Computed values

Compound  Symmetry  Case  Functional  Mean atomic volume [Å^3/atom]
Pd4SnTe5Se5  P3m1  -1.5% uniaxial strain along [1-100]  r2SCAN+rVV10  23.2
ordered Zr0.5Ti0.5O2  I-4m2  -1.5% uniaxial strain along [001]  CHGNet 0.3.0 (machine-learned potential)  13.2